Simulation summary

With r2SCAN+rVV10, we obtain for NaBr(100) (Fm3̄m)/LaSeF(101̄0) (P6₃/mmc) a work of separation of 0.550 J/m², a shortest distance across of 2.10 Å and an interface dipole of 0.236 eV.